First-principles data

When the band of the twist of SiH2 bonded to Ge and Si (mixed with the rock of SiH3 bonded to Si; one mode per cell) at the reacting site after the step Si2H6(g) → Si2H5* + H* (at neighbouring atoms of two dimers in one row (bare Si and bare Ge)) on Si(001)-2×1 surface without adsorbates (2.4 nm² supercell) is calculated with GGA-PBEsol (remark: not checked against measurements; the product may have lower forms), the infrared intensity (per cell, field normal to the surface) is 0.1 km/mol.